SCAN run on CdSiP2 [I-42d], N substituting for P, 1 in 16 (remark: doubtful: it includes the strain energy of another functional's geometry) finished: substitutional energy = 0.01 eV
PBEsol run on trititanium aluminide [P63/mmc, No. 194], magnesium-for-aluminum substitution (Mg_{Al}), 1 out of 6 finished: substitutional energy = 1.82 eV